Simulation summary

W on Ga's site with added H near the interface of amorphous HfO2 on amorphous InGa3Zn2O8 (1.5 Å into the amorphous InGa3Zn2O8 from interface 1) was studied in r2SCAN (remark: one site in one model; a metastable level in HSE06; the glass itself may hold the carrier; includes a wider rearrangement of the stack; the same calculation in HSE06 missed its lab check), where its +3/+2 CTL referenced to the VBM of amorphous InGa₃Zn₂O₈ equals 1.65 eV.

an O vacancy near the interface of amorphous Al2O3 on amorphous InGa3Zn2O8 (2.6 Å into the amorphous InGa3Zn2O8 from interface 1) was studied in HISS (remark: one site in one model; a metastable level in HSE06; the same calculation in HSE06 missed its lab check), where its +1/0 CTL referenced to the VBM of amorphous InGa₃Zn₂O₈ equals 2.62 eV.